hybrid DFT (HSE06) gives 2H-WSe<sub>2</sub> (monolayer, free-standing), defect: adjacent V_W + V_Se (remark: not checked against measurements) a complex binding energy (neutral defects, positive if bound) of 2.16 eV.
RPBE//rev-vdW-DF2 gives Al(CH3)3 adsorbed on Al-terminated RuAl(100) precovered with 1.2 (EtCp) per nm² (1.61 nm² cell) (remark: the same calculation in rev-vdW-DF2 missed its lab check on clean surfaces; the search may have missed a lower arrangement of the layer; the clean surface's cell may differ in width) an E<sub>ads</sub> − E<sub>ads</sub>(clean surface), positive if weaker of 0.41 eV.
r²SCAN+rVV10 predicts that zincblende Al<sub>0.67</sub>Sc<sub>0.33</sub>N with 2.08% In cation substitution (no applied stress, one SQS realization with cell contents Al<sub>31</sub>Sc<sub>16</sub>InN<sub>48</sub>) (remark: not checked against measurements) has an energy referenced to the wurtzite polymorph of 99.9 meV per formula unit.
B2GP-PLYP-D3(BJ)//ωB97X-D3(BJ) predicts that the gas-phase dissociation Cu(OtBu) → Cu + OtBu (remark: not checked against measurements) has a bond cleavage energy at 0 K of 2.71 eV.
scalar-relativistic PBE0 predicts that an isolated pair of neutral N and K atoms (lowest electronic state found, relative to the separate atoms) (remark: not checked against measurements) has an interaction energy at a separation of 0.8 Å of 71.50 eV, an interaction energy at a separation of 0.9 Å of 40.86 eV, an interaction energy at a separation of 1 Å of 23.78 eV, an interaction energy at a separation of 1.1 Å of 14.30 eV, an interaction energy at a separation of 1.2 Å of 9.006 eV and an interaction energy at a separation of 1.3 Å of 5.972 eV.
transition-state theory on r²SCAN+rVV10 predicts that trimethylaluminium adsorbed on a full inhibitor layer of butanethiol (bound by BuSH → C4H9S* + ½ H2; 5.7 per nm²), less one molecule per cell, on bare ruthenium(0001) (surface cell area 1.57 nm², p = 10 Pa) (remark: not checked against measurements; with estimated vibrations) has a lg θ<sub>eq</sub> for molecular adsorption at 250 °C, with no reactions considered of -8.5.
ωB97M-V//r²SCAN+rVV10 gives the reaction O-H* + MoCp2H2 → O-MoH(C5H5)2* + H2 (MoCp2H2 = bis(cyclopentadienyl)dihydridomolybdenum) on SiOCH model surface of methylated a-SiO<sub>2</sub> (2.8 Si-CH<sub>3</sub>/nm², 1.4 OH/nm²) (A = 1.45 nm² per cell) (remark: r2SCAN+rVV10 missed its lab check on barriers; one patch of a glass that a learned potential made; the slab may have a lower form) an activation barrier relative to the adsorbed state of 2.03 eV and an E<sub>TS</sub> relative to the separated reactants of 1.08 eV.
dielectric-dependent range-separated hybrid r²SCAN predicts that N on O's site in free-standing monolayer SnO (remark: such values missed their lab check) has a (+/0) level relative to the valence band maximum of 1.11 eV, a (+/0) level's depth below the conduction band minimum of 4.51 eV, a (+1/0) charge transition level relative to the vacuum level of -5.95 eV, a (0/-) level relative to the valence band maximum of 2.19 eV, a (0/-) level's depth below the conduction band minimum of 3.43 eV and a (0/-1) charge transition level relative to the vacuum level of -4.86 eV.
r²SCAN+rVV10 predicts that a pseudomorphic Ag monolayer on Mo(110) (remark: the clean slab's structure differs between functionals; the added element's arrangement is assumed) has a WF of 4.49 eV.
DFT (r2SCAN) predicts that an O atom (bonded to 2 In and 1 Zn; 2.52 Å from the defect) at interstitial H (charge -1; as a hydroxyl; nearest metals Zn at 2.4 Å, Ga at 2.5 Å, In at 2.6 Å, In at 2.7 Å and Zn at 3.0 Å) in InGaZnO<sub>4</sub> (amorphous, quench rate = 3 K/ps) (remark: not checked against measurements; a learned potential made the glass; it may ionize in a larger cell; metals trap two of the electrons, and in HSE06 such forms are almost never as stable as charge +1; includes a lasting rearrangement of the glass; without the cell's charged background, about 0.2 eV higher per unit of positive charge; with the core hole its sign may differ) has an initial-state O 1s core-level shift (CLS) from the mean O binding energy in the defect-free film of -0.57 eV and an initial-state O 1s core-level binding energy shift relative to the same atom in the defect-free structure of -0.01 eV.
HSE06 on r²SCAN+rVV10 geometries predicts that a substrate-free HfO<sub>2</sub> film 2 cation layers thick, cut parallel to the (101) plane of the tetragonal P42/nmc crystal (H<sub>2</sub>O adsorbed on both surfaces at 4 per 45 Å² each, indexed to lattice parameters 3.6, 3.6 and 5.2 Å) (remark: this method missed its lab check; it may have no barrier to the lower form; sensitive to the arrangement of H; only metastable; the k-mesh can miss a band edge) has an ionization energy from the bulk VBM averaged over both surfaces of 6.60 eV.
optB86b-vdW on r²SCAN geometries predicts that a neutral Ta vacancy in TaB2 [P6/mmm] (remark: not checked against measurements) has an E<sub>form</sub> vs. elemental bulk Ta of 0.42 eV.
r²SCAN ΔSCF on HSE06 geometries predicts that an O atom (bonded to 1 Al at 1.72 Å and 1 Ga at 1.83 Å with an angle of 127°; 1.0 Å into the amorphous Al2SiO5 from the interface at the Ga face (0001) of GaN) in a stack of Al<sub>2</sub>SiO<sub>5</sub>/GaN(0001) stack (remark: atoms' shifts narrowly missed their lab check; one small model of the interface) has an O 1s BE shift (reference: mean peak position inside the amorphous Al<sub>2</sub>SiO<sub>5</sub> film) of -1.84 eV.
DFT (LDA) gives polar orthorhombic (Pca21) HfO2 with Mg on 3.12% of the cation sites and compensating vacancies on 1.56% of the O sites ((001) film at +1% biaxial strain, one quasi-random Hf31MgO63 cell, uniform polarization reversal with oxygen crossing the cation planes, through Pbcm) (remark: the same calculation in r2SCAN+rVV10 missed its lab check; real films switch at far lower fields) an E<sub>c</sub> (intrinsic, max. path slope, forward) of 17.5 MV/cm and a backward-switching intrinsic E<sub>c</sub>, from the steepest gradient of the energy–polarization path of 17.6 MV/cm.
r²SCAN+rVV10 predicts that an antiparallel bilayer of PtSe2 on GaSe with its upper layer shifted 5/12 of the cell's long diagonal from AbbA AcB stacking (sites lettered from the bottom, anions in capitals, strained to a common lattice, AbbA BaC is at 1/3) (remark: not checked against measurements) has a total energy relative to the AbbA BaC-stacked bilayer of 8.64 meV per unit cell, an interlayer spacing d (between the facing atomic planes) of 3.285 Å and an electrostatic potential difference (vacuum above minus vacuum below) of -118.7 mV.
B2GP-PLYP-D3(BJ)//ωB97X-D3(BJ) predicts that gaseous CF⁻ (triplet, anion of: carbon monofluoride) (remark: the singlet is spin-contaminated, so the true gap is probably about twice this) has a ΔE<sub>elec</sub>(singlet − triplet) of 0.37 eV.
DFT (r2SCAN) gives an O atom (neighbours Ga at 1.92 Å (which has 3 O), In at 2.15 Å (5 O), In at 2.23 Å (6 O), In at 2.39 Å (6 O); 3.2 Å from the defect) at an O vacancy (charge 0; the missing O was bonded to 1 In, 1 Ga and 1 Zn; nearest metals Ga at 1.5 Å, In at 1.9 Å, Zn at 2.5 Å, Ga at 3.4 Å and Zn at 3.5 Å) in amorphous multicomponent oxide with In, Ga and Zn cations in a mole ratio of 2:1:1 (remark: such values missed their lab check; a learned potential made the glass) a C_Q(¹⁷O) of 1.72 MHz and an asymmetry parameter of the nuclear quadrupole interaction of 0.46.
transition-state theory on rev-vdW-DF2//r²SCAN+rVV10 gives H2 adsorbed on amorphous Si3N4 with 4.3 NH2 and 4.3 NH per nm², carrying the product of Ru(dmbd)(CO)3 → Ru(dmbd)(CO)2* + CO (A = 1.16 nm² per cell) (remark: not checked against measurements; one patch of a glass that a learned potential made; the slab has a lower form) a base-10 logarithm of the rate constant for desorption of the intact molecule in s⁻¹ at 450 °C of 13.2.
r²SCAN+rVV10 gives the reaction Hf-O + H2 → Hf-H + H-O of one molecule with one Hf-O bond in amorphous HfSiO4 (at one 2.24 Å bond picked as typical, with the attacked Hf bonded to 6 O, and the leaving O to 1 Si and 2 Hf at angles of 104° and 127° to the bond, at the transition state) (remark: a learned potential made the glass; the attacked bond doesn't fully break) a Bader charge on the attacked Hf atom of 2.57 e, a QTAIM charge of the leaving O atom of -1.47 e, an atoms-in-molecules (AIM) net charge of the molecule's attacking hydrogen of -0.55 e and a transferred-H Bader charge of 0.60 e.
HSEsol gives a lanthanum–oxygen divacancy in rhombohedral LaAlO<sub>3</sub> (most favourable atomic arrangement for each defect charge) (remark: not checked against measurements) a (+/0) level relative to the valence band maximum of 0.52 eV.
r²SCAN with a full core hole gives an O atom (neighbours In at 2.11 Å (which has 5 O), In at 2.23 Å (6 O), In at 2.25 Å (5 O), In at 2.42 Å (5 O); 2.62 Å from the defect) at an O vacancy (charge 0; the missing O was bonded to 3 In; nearest metals In at 1.8 Å, In at 1.8 Å, In at 3.0 Å, In at 3.2 Å and In at 3.5 Å) in amorphous In-Ga-Zn oxide (In:Ga:Zn = 10:1:1) (remark: such values missed their lab check; a learned potential made the glass) an O K-edge XANES onset shift (same atom, with defect minus without) of -0.48 eV and a shift in the center of gravity of the O K-edge absorption relative to the same atom without the defect of -0.37 eV.
r²SCAN-D4//ωB97X-D3(BJ) gives the gas-phase dissociative ionization e⁻ + Se(NH2)(NEtMe) → Se(NEtMe)⁺ + NH2 + 2 e⁻ (remark: not checked against measurements) a thermochemical threshold E<sub>th</sub>(0 K) of 9.60 eV.
B2GP-PLYP-D3(BJ)//ωB97X-D3(BJ) predicts that the reaction Zn(OH)<sub>2</sub>(g) + e⁻ → Zn(OH)⁺(g) + OH⁻(g) + e⁻ (remark: not checked against measurements) has a thermochemical threshold E<sub>th</sub>(0 K) of 11.10 eV.
r²SCAN+rVV10//rev-vdW-DF2 predicts that solid Zr(C4H9Se)2(C5H5)2 (C4H9Se has SMILES CC(C)(C)[Se-]) (molecular crystal, P41212, Z = 4 (primitive cell)) (remark: the same calculation in rev-vdW-DF2 missed its lab check on differences between like compounds; melting and decomposition are ignored) has a log₁₀(P<sub>sat</sub>/Pa) at 25 °C of -6.7, a log₁₀(P<sub>sat</sub>/Pa) at 150 °C of 0.4, a log₁₀(P<sub>sat</sub>/Pa) at 200 °C of 2.2, a log₁₀(P<sub>sat</sub>/Pa) at 250 °C of 3.6 and a sublimation point at 1 Torr of 470 K.